DFT results

NaSr3BiO6 [R-3c] was studied in r²SCAN, where its highest polar longitudinal frequency equals 594 cm-1.
Within r2SCAN and HSE06, CuMgO2 [Cmme] is found to have a highest polar longitudinal frequency of 650 cm-1.
full-Heusler Ru2SiTi was studied in r²SCAN, where its highest polar longitudinal frequency equals 383 cm-1.
F6GaInMn [No. 149] was studied in r2SCAN+U and HSE06, where its highest polar longitudinal frequency equals 514 cm-1.
Y2MnO4(AsO4) [I-4m2] was studied in r2SCAN+U and HSE06, where its highest polar longitudinal frequency equals 937 cm-1.
B2Ba2ClO6Y [No. 11] was studied in r²SCAN, where its highest polar longitudinal frequency equals 1401 cm-1.
Within r²SCAN, Cu2HgS4Si [No. 121] is found to have a highest polar longitudinal frequency of 521 cm-1.
Within r2SCAN and r2SCAN+rVV10, Cs2Se3 [No. 36] is found to have a highest polar longitudinal frequency of 253 cm-1.